compound  system  functional  remark  result
amorphous Ga-Zn oxide (Ga:Zn = 2:1)  O atom (bonded to 2 Ga and 1 Zn; 3.12 Å from the defect) at an O vacancy holding one H (charge +1; as H on metal; the missing O was bonded to 3 Ga; nearest metals Ga at 1.8 Å, Ga at 1.9 Å, Ga at 2.8 Å, Ga at 3.5 Å and Ga at 3.7 Å)  LAK on r²SCAN geometries  such values missed their lab check; a learned potential made the glass; includes a lasting rearrangement of the glass  ¹⁷O quadrupolar coupling constant C_Q 5.62 MHz
a-InGaZnO (In:Ga:Zn = 1:4:1)  O atom (bonded to 1 In, 2 Ga and 1 Zn; 2.72 Å from the defect) at an O vacancy holding one H (charge +1; as H on metal; the missing O was bonded to 3 Ga and 1 Zn; nearest metals Ga at 1.8 Å, Ga at 2.0 Å, Ga at 2.4 Å, Zn at 2.6 Å and Ga at 3.6 Å)  LAK on r²SCAN geometries  such values missed their lab check; a learned potential made the glass  ¹⁷O quadrupolar coupling constant C_Q -1.99 MHz
a-InGaZnO (In:Ga:Zn = 10:1:1)  O atom (bonded to 3 In; 3.10 Å from the defect) at interstitial H (charge +1; as a hydroxyl; nearest metals In at 2.8 Å, Zn at 2.8 Å, In at 2.9 Å, Ga at 3.4 Å and In at 3.7 Å)  HSE06 on r²SCAN geometries  such values missed their lab check; a learned potential made the glass; includes a lasting rearrangement of the glass; the sign means little, as η is near 1  ¹⁷O quadrupolar coupling constant C_Q 5.10 MHz
non-crystalline In-Zn oxide of metal composition In:Zn = 1:2  O atom (bonded to 2 In and 2 Zn; 2.95 Å from the defect) at an O vacancy (charge +2; the missing O was bonded to 2 In and 2 Zn; nearest metals Zn at 2.2 Å, In at 2.5 Å, Zn at 2.6 Å, In at 2.6 Å and Zn at 3.3 Å)  HSE06 on r²SCAN geometries  such values missed their lab check; a learned potential made the glass  ¹⁷O quadrupolar coupling constant C_Q -2.72 MHz
non-crystalline In-Zn oxide of metal composition In:Zn = 1:1  O atom (bonded to 2 In and 2 Zn; 3.82 Å from the defect) at interstitial H (charge +1; as a hydroxyl; nearest metals Zn at 2.5 Å, Zn at 2.5 Å, In at 2.6 Å, Zn at 2.9 Å and Zn at 2.9 Å)  r²SCAN  such values missed their lab check; a learned potential made the glass  ¹⁷O quadrupolar coupling constant C_Q 1.89 MHz; quadrupolar asymmetry parameter η_Q 0.23
Ga2O3 (amorphous)  O atom (bonded to 3 Ga; 2.86 Å from the defect) at interstitial H (charge -1; as H on metal; nearest metals Ga at 1.6 Å, Ga at 2.0 Å, Ga at 3.1 Å, Ga at 3.6 Å and Ga at 3.6 Å)  HSE06 on r²SCAN geometries  such values missed their lab check; a learned potential made the glass; usually not the lowest form at this charge  ¹⁷O quadrupolar coupling constant C_Q 5.73 MHz
a-InGaZnO (In:Ga:Zn = 2:3:1)  O atom (bonded to 1 In and 2 Ga; to 2 In and 2 Ga without the defect; 2.22 Å from the defect) at an O vacancy holding two H (charge +2; as one H on metal and a hydroxyl; the missing O was bonded to 2 In and 2 Ga; nearest metals Ga at 1.9 Å, Ga at 2.4 Å, In at 2.5 Å, In at 3.0 Å and In at 3.4 Å)  r²SCAN  such values missed their lab check; a learned potential made the glass  ¹⁷O quadrupolar coupling constant C_Q 5.43 MHz; quadrupolar asymmetry parameter η_Q 0.27
non-crystalline In-Zn oxide of metal composition In:Zn = 2:1  O atom (bonded to 2 In and 2 Zn at 1.99 to 2.32 Å), quenched, defect-free, sample ID 8  HSE06 on r²SCAN geometries  such values missed their lab check; a learned potential made the glass  ¹⁷O quadrupolar coupling constant C_Q 2.59 MHz
non-crystalline In-Ga oxide of metal composition In:Ga = 1:5  O atom (bonded to 3 Ga; 3.00 Å from the defect) at an O vacancy holding two H (charge 0; as two H on metals; the missing O was bonded to 1 In and 2 Ga; nearest metals Ga at 2.0 Å, In at 2.0 Å, Ga at 2.4 Å, Ga at 3.0 Å and Ga at 3.2 Å)  r²SCAN  such values missed their lab check; a learned potential made the glass  ¹⁷O quadrupolar coupling constant C_Q 5.48 MHz; quadrupolar asymmetry parameter η_Q 0.40
a-InGaZnO (In:Ga:Zn = 3:2:1)  O atom (bonded to 1 In and 3 Ga; to 3 Ga without the defect; 2.56 Å from the defect) at interstitial H (charge +1; as a hydroxyl; nearest metals Ga at 2.4 Å, Ga at 2.6 Å, Ga at 2.6 Å, In at 2.6 Å and In at 2.9 Å)  LAK on r²SCAN geometries  such values missed their lab check; a learned potential made the glass  ¹⁷O quadrupolar coupling constant C_Q 3.77 MHz
In2O3 (amorphous)  O atom (bonded to 4 In; 3.52 Å from the defect) at interstitial H (charge -1; as a hydroxyl; nearest metals In at 2.5 Å, In at 2.6 Å, In at 2.8 Å, In at 2.9 Å and In at 3.0 Å)  r²SCAN  such values missed their lab check; a learned potential made the glass; it may ionize in a larger cell; metals trap two of the electrons, and in HSE06 such forms are almost never as stable as charge +1; includes a lasting rearrangement of the glass  ¹⁷O quadrupolar coupling constant C_Q -2.44 MHz; quadrupolar asymmetry parameter η_Q 0.80
a-InGaZnO (In:Ga:Zn = 3:1:1)  O atom (bonded to 1 In, 1 Ga and 2 Zn; 2.92 Å from the defect) at interstitial H (charge -1; as H on metal; nearest metals In at 1.9 Å, In at 2.2 Å, Ga at 2.8 Å, Zn at 2.9 Å and In at 2.9 Å)  r²SCAN  such values missed their lab check; a learned potential made the glass; usually not the lowest form at this charge  ¹⁷O quadrupolar coupling constant C_Q -3.08 MHz; quadrupolar asymmetry parameter η_Q 0.57
non-crystalline Ga-Zn oxide of metal composition Ga:Zn = 5:1  O atom (bonded to 3 Ga; 3.92 Å from the defect) at an O vacancy (charge +2; the missing O was bonded to 3 Ga; nearest metals Ga at 1.6 Å, Ga at 2.2 Å, Ga at 2.6 Å, Ga at 3.3 Å and Ga at 3.4 Å)  r²SCAN  such values missed their lab check; a learned potential made the glass; includes a lasting rearrangement of the glass  ¹⁷O quadrupolar coupling constant C_Q 4.65 MHz; quadrupolar asymmetry parameter η_Q 0.41
non-crystalline Ga-Zn oxide of metal composition Ga:Zn = 1:2  O atom (neighbours Zn at 1.81 Å (which has 3 O), Ga at 1.86 Å (4 O), Zn at 1.99 Å (4 O); 2.44 Å from the defect) at an O vacancy (charge +2; the missing O was bonded to 1 Ga and 3 Zn; nearest metals Ga at 2.1 Å, Zn at 2.4 Å, Zn at 2.4 Å, Zn at 2.6 Å and Zn at 3.3 Å)  HSE06 on r²SCAN geometries  such values missed their lab check; a learned potential made the glass; includes a lasting rearrangement of the glass  ¹⁷O quadrupolar coupling constant C_Q 4.92 MHz; quadrupolar asymmetry parameter η_Q 0.48
amorphous Ga-Zn oxide (Ga:Zn = 1:1)  O atom (bonded to 2 Ga and 1 Zn; 3.18 Å from the defect) at an O vacancy (charge 0; the missing O was bonded to 2 Ga and 1 Zn; nearest metals Ga at 1.7 Å, Zn at 1.9 Å, Ga at 2.9 Å, Ga at 3.0 Å and Ga at 3.6 Å)  HSE06 on r²SCAN geometries  such values missed their lab check; a learned potential made the glass; includes a lasting rearrangement of the glass  ¹⁷O quadrupolar coupling constant C_Q 4.66 MHz
non-crystalline Ga-Zn oxide of metal composition Ga:Zn = 1:5  O atom (bonded to 2 Ga and 1 Zn; 1.56 Å from the defect) at an O vacancy (charge +2; the missing O was bonded to 1 Ga and 3 Zn; nearest metals Zn at 2.0 Å, Zn at 2.4 Å, Zn at 2.6 Å, Ga at 2.6 Å and Zn at 3.0 Å)  LAK on r²SCAN geometries  such values missed their lab check; a learned potential made the glass  ¹⁷O quadrupolar coupling constant C_Q 4.48 MHz